DFT results

RPBE ΔSCF on r2SCAN+rVV10 geometries run on adsorbate-free Ru (0001) facet, surface Ru atom (bonded to 9 Ru, and to N of the adsorbate; 0.1 Å above the adsorbate-free surface's top heavy atom; one of 2 alike) beside intact adsorbed Hf(NMe2)4, coverage = 0.99/nm2 (remark: its lab check passed, but had no case like this) finished: Fermi-referenced Ru 3d5/2 XPS binding energy calibrated to a single measured peak = 279.79 eV, Ru 3d5/2 binding energy shift relative to the substrate peak = -0.21 eV